Calculated properties

compound; space group; functional; result
TiCl3; C2/c, #15; r2SCAN+U+rVV10; "electron effective mass along the a axis 7.5 m_0; electron effective mass along b 19 m_0"
CaGaGe; Imm2, #44; r²SCAN; "real relative permittivity (n² − k²) at 633 nm 6.2; Im(ε) at 633 nm 14"